Calculations on a Zn atom (bonded to 4 O; 2.68 Å from the defect) at interstitial H (charge +1; as a hydroxyl; nearest metals Zn at 2.4 Å, Zn at 2.4 Å, Zn at 2.4 Å, Zn at 2.7 Å and Ga at 2.7 Å) in amorphous Ga-Zn oxide (Ga:Zn = 1:1) with HSE06 on r2SCAN geometries (remark: such values missed their lab check; a learned potential made the glass) yield a ⁶⁷Zn NQCC (C_Q) of -29.3 MHz. With ωB97M-V/SMD//B3LYP-D4, we obtain for the scission of the B–O bond in the borosilicate glass model cluster BF2-OSi(OH)3 by aqueous H2F3⁻ (1 M etchant, 3 more waters treated explicitly, associative channel) (remark: this method missed its lab check; the change with temperature is unreliable) a Δ‡G at 80 °C (greatest increase from the reactants or any preceding local minimum, counting those off the path) of 90.5 kJ/mol and a log₁₀(k_TST/s⁻¹) per bond (80 °C, [etchant] = 1 M) of -0.5. With DFT (r2SCAN), we obtain for the point defect Mn_Ti in titanium disilicide (Cmcm, #63) (remark: not checked against measurements) a solution energy of Mn relative to bulk Mn and bulk Ti of 2.09 eV. With hybrid DFT (HSE06), we obtain for the point defect C_As in Ga7AlAs8 (F-43m, #216) (ordered alloy, 16e site, 1 Al + 3 Ga neighbours at a mean 2.45 Å, pure elements as reservoirs) (remark: not checked against measurements) a defect formation energy at mid-gap of 2.35 eV, a most stable charge state with the Fermi level at midgap of -1 e and a defect formation energy at the valence band maximum (q = -1) of 3.09 eV. With r2SCAN with semicore states, we obtain for an O atom (bonded to 1 In and 3 Zn at 1.93 to 2.13 Å) in indium zinc oxide (amorphous, 1 In per 3 Zn) (non-defective cell, melt-quench realization 5) (remark: such values missed their lab check; a learned potential made the glass) a C_Q(¹⁷O) of 1.65 MHz. Calculations on the gas-phase ligand exchange Mo((CH3)3CN)2Cl2 + AlH3 → MoH((CH3)3CN)2Cl + AlH2Cl with ωB97X-D3(BJ) yield a new Mo–H bond length in the first product of 1.70 Å, a BO_Mayer(Mo–H) of the new bond in product 1 of 0.88, a Hirshfeld atomic charge of molybdenum in product 1 of 0.64 e, a length of the newly formed Al–Cl bond in the second product of 2.10 Å, an Al-Cl Mayer BO (bond formed, product 2) of 1.18 and a q_Hirshfeld(Al) in product 2 of 0.52 e. With DD-r2SCAN + one-dimensional multiphonon theory with HSE06 coupling, we obtain for the V_Ga-S_O complex in β-gallia (C2/m, #12) (on the 4-fold O-coordinated Ga site (mean Ga–O 1.84 Å) and the 4-fold Ga-coordinated O site (mean O–Ga 2.01 Å), magnetic moment 1 μB in the +2 charge state and 0 μB in the +1 state, metastable configuration for charges +2 and +1) (remark: it has rearranged away from the named sites; one charge is never the lowest (negative U); the same atoms are lower as another defect; the host also self-traps holes; from an extrapolated curve; the repulsion is overstated; such values missed their lab check badly, and real capture can be far faster) a direct multiphonon hole capture cross-section at 300 K, charge state +1 of 7.1e-24 cm². With DFT (r2SCAN), we obtain for La at the Mo(110)/α-Al2O3(0001) coincidence interface with Al-terminated α-Al2O3 (substituting on the most open Mo site, one solute atom per 0.77 nm², matched at 11:4 surface cells, rotated by 7.1°, Al2O3 strained by 2.4% and -3.9%) (remark: not checked against measurements; an idealized interface, with no sites tried inside the Al2O3; the cell's two interfaces act on each other across the thin layer; a lower, rearranged form isn't counted; the solute relaxes over 1 Å off that site) an energy of the segregated solute minus that of the solute on a substitutional site in bulk Mo of -2.95 eV. Calculations on the reaction Mo(CO)5* → Mo(CO)4* + CO* on Mo/N-terminated β-Mo2N(001) with RPBE//rev-vdW-DF2 (remark: this method puts whole depositions too far uphill; a bond is so stretched that an adsorbate may be little more than its pieces; a ligand is bound by another atom than usual) yield a ΔE of reaction with adsorbates at infinite separation of 0.35 eV. Calculations on the aqueous cleavage of the Hf-O bond of Hf(OH)3-OAl(OH)2(H2O) (a cluster model of doped or mixed HfO2) by F⁻ (3 extra explicit H2O, [etchant] = 1 M, incoming ligand coordinates to the metal first) with PBE0-D3(BJ)/SMD//B3LYP-D4 (remark: this method missed its lab check; the change with temperature is unreliable; the metal has fewer neighbors than in many solids, so may react far more easily than its film; the metal may hold too few waters; ωB97M-V's barriers on metals are below measured ones; forms with a further bridge, which can be much lower, were left out) yield a log₁₀(k_TST/s⁻¹) per bond (80 °C, [etchant] = 1 M) of 4.7. With r2SCAN+rVV10, we obtain for the reaction Si-O + HF → Si-F + H-O of one molecule with one Si-O bond in vitreous CaMgSi2O6 (scission of a representative 1.65 Å bond, with 4 O around the attacked silicon and 2 Si subtending 121° at the leaving oxygen) (remark: this method missed its lab check on reaction energies; a learned potential made the glass; other bonds change too; the search is unsure in glasses with a metal) a G(products) − G(reactants) at 25 °C with each gas at 1 bar of 0.75 eV, a G(products) − G(reactants) at 400 °C with each gas at 1 bar of 1.33 eV and a G(products) − G(reactants) at 900 °C with each gas at 1 bar of 2.07 eV. With rev-vdW-DF2, we obtain for the reaction Cu(hfac)2* + H* → Cu(hfac)* + Hhfac* on Al-terminated θ-CuAl2(001) precovered with 10.9 H per nm² (1.83 nm² cell, Hhfac: hexafluoroacetylacetone (enol), hfac: hexafluoroacetylacetonate) (remark: this method missed its lab check on clean surfaces' barriers; the surface itself rearranges; the layer rearranges into a higher form than its reference, and a lower one may exist; only an estimate, as no saddle converged; the clean surface's cell may differ in width; it binds differently on the clean surface) a TS energy shift, covered minus clean surface, gas-referenced of 1.27 eV. With PBEsol ΔSCF on r2SCAN+rVV10 geometries, we obtain for an I atom (in I3Ti; bonded to Ti, and to Zr of the surface) of reacted TiI4 (split into I3Ti (on O and Zr) and I (on Zr)) on bare monoclinic ZrO2(-111) (coverage 0.75 per nm²) (remark: not checked against measurements; other products may be lower) a core-level I 3d5/2 binding-energy shift (relative to I bonded to Ti in gaseous titanium tetraiodide) of -1.57 eV. With HSE06-D3//r2SCAN+rVV10, we obtain for PH3 adsorbate on GaN(0001) with H atop three out of four surface Ga atoms (non-dissociative adsorption, θ = 0.95 nm⁻²) (remark: not checked against measurements; the slab has an unscreened polarization field) an E_slab+ads − E_slab − E_ads,free of -1.46 eV. Calculations on a surface O atom (bonded to 2 La, and to Ta of the adsorbate; 0.2 Å above the adsorbate-free surface's top heavy atom) beside the adsorbed product of the step O-H* + TaCl5 → O-TaCl4* + HCl on hydroxylated (0001) slab of hexagonal La2O3 (OH coverage: 10.0 nm⁻²) (0.83 nm⁻² coverage) with r2SCAN ΔSCF on r2SCAN+rVV10 geometries (remark: its lab check passed, but had no case like this; one of several forms of this termination; the surface is metastable, as it has a lower form; the substrate's O line converged slowly; the product may have lower forms) yield an initial-state O 1s chemical shift referenced to the substrate signal of 3.21 eV. With r2SCAN+rVV10//rev-vdW-DF2, we obtain for Hf(NH)F3* dissociation to Hf(NH)F2* + F* on the HfN(100) surface exposing both Hf and N (remark: the same calculation in rev-vdW-DF2 missed its lab check) an energy barrier for the surface reaction from the adsorbed initial state of 1.48 eV. With r2SCAN-D4//ωB97X-D3(BJ), we obtain for gaseous V(vinyl)4 (name: tetravinylvanadium) (remark: not checked against measurements) a vertical ionization energy of 6.90 eV, an ionization energy (adiabatic, cation rearranged) of 4.72 eV, a vertical electron affinity (VEA) of 1.58 eV, an AEA of 1.92 eV and a negative-ion vertical detachment energy of 2.17 eV. With DFT (r2SCAN), we obtain for a Ga atom (bonded to 4 O; 2.97 Å from the defect) at interstitial H (charge -1; as H on metal; nearest metals Ga at 1.6 Å, Zn at 2.4 Å, Ga at 2.8 Å, Zn at 2.9 Å and Ga at 3.0 Å) in amorphous In-Ga-Zn-O (In:Ga:Zn = 1:4:1) (remark: not checked against measurements; a learned potential made the glass; usually not the lowest form at this charge; without the cell's charged background, about 0.2 eV higher per unit of positive charge; with the core hole its sign may differ) an initial-state contribution to the Ga 1s binding energy shift from the average over Ga atoms in the defect-free film of -0.16 eV and an initial-state Ga 1s core-level binding energy shift relative to the same atom in the defect-free structure of -0.29 eV. Calculations on the W_Hf-La_Zr complex in hafnium zirconate (Pc, #7) (polar orthorhombic phase, alternating Hf/Zr (001) layers, charge state -2, S = 3/2, approximately C1 symmetry) with r2SCAN on HSE06 geometries yield a total spin-up minus spin-down population of the Hf atoms of 0.06 electrons, a total spin-up minus spin-down population of the La atoms of 0.01 electrons, a total spin-up minus spin-down population of the O atoms of 0.69 electrons, a total spin-up minus spin-down population of the W atoms of 2.08 electrons and a total spin-up minus spin-down population of the Zr atoms of 0.16 electrons. With G₀W₀@r2SCAN + r2SCAN relaxation energies, we obtain for the point defect C_Y in trigonal yttrium oxide fluoride (remark: an unsure finite-size correction; the carriers may be the host's own; a charge may not be stable; the host's gap may be too narrow; not converged with the cell's size; not checked against measurements) a transition level (-4/-5) above E_v of 6.85 eV. With binary-encounter-Bethe (BEB) theory on G0W0 levels//ωB97X-D3(BJ), we obtain for gaseous Ir(O2CH)2 (name: bis(formato)iridium) (remark: not checked against measurements) a total cross section for ionization by electron impact at 70 eV of 16.7 Å², a total cross section for ionization by electron impact at 100 eV of 16.8 Å², a total cross section for ionization by electron impact at 200 eV of 14.1 Å², a total cross section for ionization by electron impact at 500 eV of 8.71 Å² and a total cross section for ionization by electron impact at 1000 eV of 5.39 Å². Calculations on diffusion of interstitial P in tantalum(III) nitride (P-62m, #189) (in its stable configuration P displaces N and occupies its site, along [001], where diffusion is fastest, P2 pressure of 1 bar, dilute limit assumed, compound formation neglected) with r2SCAN+rVV10 + harmonic transition-state theory on rescaled r2SCAN geometries and vibrations (remark: not checked against measurements; the small cell strains the interstitial, raising its energy; the small cell strains the saddle, raising its energy; one saddle of the network is mostly a move of host atoms, with an assumed prefactor; a lower path may have been missed) yield a log₁₀[Φ/(atoms m⁻¹ s⁻¹)] at 100 °C of -99.0, a log₁₀[Φ/(atoms m⁻¹ s⁻¹)] at 400 °C of -47.4 and a log₁₀[Φ/(atoms m⁻¹ s⁻¹)] at 800 °C of -23.5. With r2SCAN ΔSCF on r2SCAN+rVV10 geometries, we obtain for a C atom (bonded to H and 2 C, and to 2 W of the surface) of intact adsorbed ZrCp(NMe2)3 on bare W(110) (coverage 0.88 per nm²) (remark: its lab check passed, but had no case like this; partly dissociated, with a bond stretched by over 18%) a BE(C 1s) relative to the Fermi edge with single-line experimental calibration of 284.61 eV. Calculations on TiCp adsorbed on Si/Ti-terminated Ti5Si3(0001) with optB88-vdW//rev-vdW-DF2 (remark: the same calculation in rev-vdW-DF2 missed its lab check) yield an E_form (ref. Ti(s), CH4(g), H2(g)) of 3.19 eV. Calculations on a C vacancy with added 3 H near the interface of SiO2 on the polar faces of 4H-SiC (3.8 Å inside 4H-SiC from interface 1, SiO2/4H-SiC on the (0001) Si face) with hybrid DFT (HSE06) (remark: one site in one model; shallow levels aren't counted) yield a stable charge state q at E_F = E_V (4H-SiC) of 1 e and a stable defect charge in the n-type limit (E_F = E_CBM) of 4H-SiC of -1 e. Calculations on gaseous HfCl(OMe) (name: chloro(methoxo)hafnium) with binary-encounter-Bethe (BEB) theory on G0W0 levels//ωB97X-D3(BJ) (remark: not checked against measurements; the spin-orbit correction may lower a closed shell slightly too much) yield a Maxwellian electron-impact ionization rate coefficient at T_e = 2 eV of 1.2e-15 m³/s, a Maxwellian electron-impact ionization rate coefficient at T_e = 3 eV of 6.4e-15 m³/s, a Maxwellian electron-impact ionization rate coefficient at T_e = 5 eV of 2.9e-14 m³/s and a Maxwellian electron-impact ionization rate coefficient at T_e = 10 eV of 1.2e-13 m³/s. Calculations on an O atom (bonded to 2 In and 1 Ga at 1.81 to 2.17 Å) (the lower in coupling of 2 such) in amorphous In-Ga oxide (In:Ga = 1:1) (defect-free, quenched sample 7) with r2SCAN with semicore states (remark: such values missed their lab check; a learned potential made the glass) yield a C_Q(¹⁷O) of 4.39 MHz. Calculations on an In atom (neighbours O at 2.11, 2.13, 2.14, 2.15 and 2.18 Å; nearest metal Zn at 3.11 Å; 7.48 Å from the defect) at an O vacancy holding one H (charge 0; as H on metal; the missing O was bonded to 2 In and 1 Zn; nearest metals Zn at 1.8 Å, In at 1.8 Å, In at 3.3 Å, Ga at 3.5 Å and In at 3.5 Å) in amorphous In-Ga-Zn-O (In:Ga:Zn = 4:2:3) with DFT (r2SCAN) (remark: a learned potential made the glass; it may ionize in a larger cell; this form is never the stable one in HSE06) yield a l = 0 component of the spin population in the atom's PAW augmentation sphere of 0.004 electrons, an α minus β p-electron population in the atom's PAW sphere of 0.002 electrons and a d component of the site-projected spin magnetisation (PAW sphere) of 0.000 electrons. Calculations on the point defect Ta_Al in Al8SbAs7 (F-43m, #216) (ordered alloy, 16e Wyckoff site, 4-fold As coordination, average bond length 2.48 Å) with r2SCAN with HSE06 band edges yield a highest stable charge state of 2 e and a lowest charge state that is stable of 0.00 e. Calculations on an additional C atom in a-Ta75Si25 (averaged over structural models) with r2SCAN on a learned potential's geometries (remark: a learned potential made the glass; too high, as those sites weren't relaxed in DFT) yield a median site-energy offset above the most stable site, excluding it of 2.16 eV. With hybrid DFT (HSE06), we obtain for Pb on Ca's site in CaF2 (Fm-3m) a nearest-neighbour distance d_NN of Pb (neighbour: F), charge -3 of 2.49 Å, an off-center distance of the Pb dopant, charge state -3 of 0.73 Å, a nearest-neighbour distance d_NN of Pb (neighbour: F), charge -4 of 3.04 Å and an off-center distance of the Pb dopant, charge state -4 of 0.78 Å. Calculations on the band of the Al-F stretch of F bonded to Al (the higher in wavenumber of 2 such; one mode per cell) on fluorinated α-Al2O3(1-102), with 8.2 terminal F and 8.2 bridging F per nm² (1.2 nm² supercell) with rev-vdW-DF2 (remark: such values missed their lab check in r2SCAN+rVV10) yield a ν̃_harm of 913 cm^-1.